Calculated properties

tetragonal YOI (P4/nmm, No. 129), ultrathin sheet, thickness of 2 layers; PBE0@PBE; calculated minimum vertical band gap: 5.618 eV
monoclinic SbSeI (P2₁/c, No. 14), Se_{I}⁰, 36 atoms per supercell; PBE+D3(BJ); average nearest-neighbor outward relaxation at the defect site: -0.242 Å; maximum atomic displacement in the host lattice: 0.244 Å
Pb2SnS3 (P21/m), Ag substituting for Pb (site 2 of 2), 1 in 8; DFT (PBEsol) (remark: doubtful: it includes the strain energy of another functional's geometry); substitution energy: 1.3 eV
B3 AlAs(110) surface, d_slab = 16.1 Å; r2SCAN meta-GGA; IP: 5.6 eV [experiment: AlAs (F-43m): ionisation energy = 6 eV]
ZrTiO4 (P21/m), (010) surface, 7.2 Å film; DFT (PBEsol); mean nearest-neighbor separation: 1.895 Å; film thickness (nucleus to nucleus): 5.901 Å; smallest interatomic separation: 1.761 Å
monoclinic Cu₃Se₂ (Cm, No. 8), Li_{Cu} (7-fold site), substituted fraction x = 1/18; optB88-vdW; density of states within about 0.4 eV of the Fermi energy: 0.551 states/eV per atom
orthorhombic Hg₂SSe(110) surface (Pmc2₁, No. 26), d_slab = 7.4 Å; DFT (PBEsol); γ_surf: 0.2 J m-2
trigonal ZnGeN₂ (P3m1, No. 156), Bi_{Zn}, 11.1% Bi-doped; r2SCAN meta-GGA; lattice parameter a: 3.206 Å; c-axis lattice parameter: 5.438 Å; mean dopant-site bond length (CN = 4): 2.273 Å; relative variation of the volume per atom: 4.552 %